Computed values

According to DFT-r2SCAN, Cu₁₂Fe₁₇RuO₄₀ (C2/m) (remark: the magnetic order is undecided) has a largest site-resolved magnetic moment of 3.84 μ_B, a μ_0M_s of 0.32 T, a modulus of the electron spin polarization P(E_F) of 99 % and a ferromagnetic stabilization energy relative to the lowest competing magnetic order of -212 meV per magnetic atom.
According to DFT-r2SCAN, NiGa2ZrN4 (Pmmm) (remark: the magnetic order is undecided) has a largest site-resolved magnetic moment of 0.79 μ_B, a μ_0M_s of 0.07 T and a modulus of the electron spin polarization P(E_F) of 43 %.
At the DFT-HSE06 level, PtTiS₂ (P3m1) shows a calculated E_gap of 0.35 eV.
At the r²SCAN+U level, copper(II) oxide (CuO) (Pbam) shows a calculated E_gap of 0.98 eV.
According to DFT-r2SCAN, Ti3VN4 (P63/mmc) has a density ρ of 5.59 g cm⁻³, an energy above the convex hull of competing phases of 69 meV/atom, a cohesive energy (E_coh) of 6.46 eV per atom and a density of states at the Fermi level of 0.47 per eV per atom.
At the r²SCAN+rVV10 level, InAlBi2 (R-3m) shows an enthalpy of formation of 0.08 eV per atom.
According to DFT-r2SCAN, Mn₅Ga₂Al (P4/mmm) has a net spin moment of 0.00 μB per atom.
At the DFT-r2SCAN level, Al₂B₅ (C2/m) shows an enthalpy of formation of -0.04 eV per atom.
According to r²SCAN+rVV10, a (211)-oriented CdIn₂SnBi₄ surface (I-42m) has a surface energy γ of 0.51 J/m2.
At the DFT-r2SCAN level, YCr (Pm-3m) (spin-unpolarized) shows a calculated E_gap of 0.00 eV.
At the DFT-HSE06 level, antifluorite K2ReCl6 (Fm-3m) shows a calculated E_gap of 2.72 eV.
At the DFT-HSE06 level, NiCoO2 (R-3m) shows a mean atomic volume of 9.3 Å³/atom.
According to DFT-r2SCAN, ordered Ge₀.₆₂₅Si₀.₃₇₅O₂ (Cmmm) has a modulus of elasticity in shear of 173 GPa and a Young's modulus of elasticity of 429 GPa.
According to DFT-r2SCAN, SrNbVO₆ (P-1) has a density ρ of 4.30 g cm⁻³, an energy above the convex hull of competing phases of 9 meV/atom and a cohesive energy (E_coh) of 6.30 eV per atom.
At the DFT-r2SCAN level, ZrFe₅Ge (P6₃/mmc) shows a mean atomic volume of 13.8 Å³/atom.
According to DFT-r2SCAN, Ag₄TeO₅ (C2/c) has a bulk modulus B_0 of 66 GPa.
According to r²SCAN+rVV10, BaHg₃Sc₂Os₂O₁₂ (Pn-3) has a modulus of elasticity in shear of 71 GPa and a Young's modulus of elasticity of 188 GPa.
At the r²SCAN+rVV10 level, Mg₅P₃ (R-3m) shows an enthalpy of formation of -0.61 eV per atom.
According to DFT-r2SCAN, SrNiF₆ (R-3) has a net spin moment of 0.00 μB per atom.
According to r²SCAN+rVV10, Ti₃PtP₂ (Pmc2₁) has a density ρ of 7.63 g cm⁻³, an energy above the convex hull of competing phases of 86 meV/atom, a cohesive energy (E_coh) of 5.81 eV per atom and a density of states at the Fermi level of 0.59 per eV per atom.
At the r²SCAN+rVV10 level, PdTa₂O₇ (P2₁/c) shows a calculated E_gap of 0.46 eV.
At the DFT-r2SCAN level, MgTaO3 (P-1) shows a mean atomic volume of 11.1 Å³/atom.
At the r²SCAN+rVV10 level, Cu2Pd3Te4 (P-3m1) shows an enthalpy of formation of -0.26 eV per atom.
According to DFT-r2SCAN, AlBO3 (C2/c) has an enthalpy of formation of -2.91 eV per atom.